DFT results

## stannite Cu₂GeHgS₄ [I4̄2m], N replacing S (NS)
DD-RSH-CAM results
transition level above valence band (0/-1): 0.93 eV
transition level below conduction band (0/-1): 0.51 eV

## monoclinic lithium boron nitride, B self-interstitial (Bᵢ)
r2SCAN with HSE06 band edges results
remark: further charges may be stable
transition level above valence band (-1/-2): 3.91 eV
transition level below conduction band (-1/-2): 0.79 eV
transition level above valence band (-2/-3): 4.39 eV
transition level below conduction band (-2/-3): 0.32 eV

## Cu2ZnGeSe2S2 [Pmn21], Cr on Zn's site
DD-RSH-CAM results
transition level above valence band (0/-1): 1.99 eV
transition level below conduction band (0/-1): 0.01 eV

## rhombohedral Bi₆O₁₂Se [R3̄], vanadium replacing Bi
r2SCAN with HSE06 band edges results
remark: further charges may be stable
transition level above valence band (+2/0): 0.70 eV
transition level below conduction band (+2/0): 2.32 eV

## Ca4GeP4 [P42/nmc], Ge vacancy
DFT-HSE06 results
remark: further charges may be stable
transition level above valence band (+2/0): 0.68 eV
transition level below conduction band (+2/0): 0.12 eV

## orthorhombic-I hafnium oxide, Ni replacing Hf (NiHf)
r2SCAN with HSE06 band edges results
remark: further charges may be stable
transition level above valence band (-2/-4): 5.26 eV
transition level below conduction band (-2/-4): 0.71 eV

## BaGa2Si2O8 [C2/c], interstitial O
r2SCAN with HSE06 band edges results
transition level above valence band (+2/+1): 0.26 eV

## triclinic As₄FeSi₄ [P1], Sn replacing As (SnAs), site at 0.33 0.23 0.77, multiplicity 1, Wyckoff letter a
r2SCAN with HSE06 band edges results
transition level above valence band (+1/0): 0.63 eV
transition level below conduction band (+1/0): 1.12 eV

## CuAuIn2S4 [Fmm2], S vacancy, site 8c at 0 0.25 0.1
DFT-HSE06 results
transition level above valence band (+2/0): 0.67 eV
transition level below conduction band (+2/0): 1.08 eV

## zincblende Ge₀.₅Si₀.₅, La replacing Si (LaSi)
DFT-HSE06 results
remark: further charges may be stable
transition level above valence band (+1/0): 0.43 eV
transition level below conduction band (+1/0): 0.67 eV
transition level above valence band (0/-1): 0.49 eV
transition level below conduction band (0/-1): 0.61 eV

## Cu2MgSnTe4 [I-4], Nd incorporated on the Cu sublattice, site 2c at 0 0.5 0.25
DFT-HSE06 results
remark: further charges may be stable; 4f levels left out
transition level above valence band (+2/0): 0.35 eV
transition level below conduction band (+2/0): 0.36 eV

## monoclinic Al₂As₃Ga [Cc], Al self-interstitial (Alᵢ)
DFT-HSE06 results
transition level above valence band (+3/+1): 0.39 eV
transition level below conduction band (+3/+1): 1.69 eV

## monoclinic AlLiO₆Si₂ [C2/c], Ni replacing Li (NiLi)
r2SCAN with HSE06 band edges results
remark: further charges may be stable
transition level above valence band (+2/+1): 0.36 eV

## Tl3BS3 [P21/m], B on S's site
DD-RSH-CAM results
transition level above valence band (+3/+1): 0.54 eV
transition level below conduction band (+3/+1): 1.41 eV
transition level above valence band (-1/-3): 1.88 eV
transition level below conduction band (-1/-3): 0.07 eV

## orthorhombic O₁₁P₂W₂ [Pnma], W self-interstitial (Wᵢ)
r2SCAN with HSE06 band edges results
transition level above valence band (+4/+3): 2.72 eV
transition level below conduction band (+4/+3): 1.24 eV

## triclinic CsSe₃Sn [P1̄], As replacing Se (AsSe), 2i site at (0.19, 0.62, 0.61)
DFT-HSE06 results
transition level above valence band (0/-1): 1.44 eV
transition level below conduction band (0/-1): 0.46 eV

## monoclinic AlCdCuTe₃ [Cm], H interstitial (Hᵢ)
DFT-HSE06 results
transition level above valence band (+1/-1): 0.37 eV
transition level below conduction band (+1/-1): 1.14 eV

## orthorhombic SnSr₂ [Pnma], missing Sn atom (VSn)
DFT-HSE06 results
remark: further charges may be stable
transition level above valence band (+2/+1): 0.37 eV
transition level below conduction band (+2/+1): 0.22 eV

## monoclinic In₃Sc₂Se₆Y [C2/m], Zr replacing Sc (ZrSc)
DFT-HSE06 results
transition level above valence band (+1/0): 0.40 eV
transition level below conduction band (+1/0): 0.33 eV

## cubic ordered In₀.₂₅Ga₀.₇₅As [P4̄3m], As-on-In antisite defect (AsIn)
DFT-HSE06 results
transition level above valence band (+2/+1): 0.61 eV
transition level below conduction band (+2/+1): 0.39 eV
transition level above valence band (+1/0): 0.96 eV
transition level below conduction band (+1/0): 0.04 eV

## monoclinic Cs₃O₈P₂Y [P2₁], vanadium replacing Y, site at 0.16 0.15 0.66, multiplicity 2, Wyckoff letter a
r2SCAN with HSE06 band edges results
transition level above valence band (+2/+1): 1.51 eV
transition level below conduction band (+2/+1): 4.74 eV
transition level above valence band (+1/0): 2.62 eV
transition level below conduction band (+1/0): 3.64 eV
transition level above valence band (0/-1): 4.25 eV
transition level below conduction band (0/-1): 2.01 eV

## orthorhombic CaCuSe₂TeY [Cmcm], N replacing Te (NTe)
DD-RSH-CAM results
transition level above valence band (0/-1): 0.32 eV
transition level below conduction band (0/-1): 1.42 eV

## orthorhombic strontium stannate (SrSnO₃) [Imma], missing Sn atom (VSn)
r2SCAN with HSE06 band edges results
remark: The perfect crystal gains by a distortion that a defect or a carrier set off in another calculation, so it is probably unstable at 0 K, and these numbers are for the undistorted form
transition level above valence band (0/-3): 1.70 eV
transition level below conduction band (0/-3): 1.78 eV
transition level above valence band (-3/-4): 1.85 eV
transition level below conduction band (-3/-4): 1.62 eV

## monoclinic Al₂GaP₃ [Cc], missing Ga atom (VGa)
DFT-HSE06 results
remark: further charges may be stable
transition level above valence band (-2/-3): 1.64 eV
transition level below conduction band (-2/-3): 0.65 eV

## MgGa4O7 [C2/c], interstitial Ga
DD-RSH-CAM results
transition level above valence band (+3/+1): 4.93 eV
transition level below conduction band (+3/+1): 1.56 eV

## orthorhombic Ba₂GaInO₅ [Imma], La replacing Ba (LaBa)
r2SCAN with HSE06 band edges results
remark: further charges may be stable
transition level above valence band (+1/0): 2.89 eV
transition level below conduction band (+1/0): 0.02 eV

## tetragonal Ba₄Bi₂O [I4mm], missing Bi atom (VBi), site at 0 0 0.53, multiplicity 2, Wyckoff letter a
r2SCAN+rVV10 with HSE06 band edges results
transition level above valence band (+2/+1): 0.70 eV
transition level below conduction band (+2/+1): 0.37 eV
transition level above valence band (+1/0): 1.06 eV

## rhombohedral lanthanum aluminate, H–vacancy defect pair (Hᵢ–v_Al)
DFT-HSE06 results
remark: the host may rearrange around v_Al–H_i(+2); the host may rearrange around v_Al–H_i(+1); a level of v_Al–H_i may be missing
transition level above valence band (+2/+1): 0.66 eV
transition level below conduction band (+2/+1): 4.80 eV

## Y4GeO8 [Pnma], Sb on Ge's site
r2SCAN with HSE06 band edges results
transition level above valence band (+1/0): 2.24 eV
transition level below conduction band (+1/0): 2.76 eV

## GaAl2N3 [Cm], interstitial Al
r2SCAN with HSE06 band edges results
transition level above valence band (+3/+1): 2.65 eV
transition level below conduction band (+3/+1): 2.03 eV
transition level above valence band (+1/-1): 4.31 eV
transition level below conduction band (+1/-1): 0.38 eV

## tetragonal ordered CdGe₀.₅Si₀.₅As₂ [I4̄], H interstitial (Hᵢ)
DFT-HSE06 results
transition level above valence band (+1/-1): 0.81 eV
transition level below conduction band (+1/-1): 0.20 eV

## stannite Cu2CdSnSe4 [I-42m], Cu on Sn's site
DFT-HSE06 results
transition level above valence band (-1/-2): 0.55 eV
transition level below conduction band (-1/-2): 0.06 eV